First-principles data

SevenNet-l3i5 (machine-learned potential) run on Sr3GeS (P3m1), +1% biaxial strain in the (0001) plane finished: total energy per atom referenced to zero strain = 1.311 meV atom⁻¹, ⟨σ_∥⟩ (tension positive) = 0.618 GPa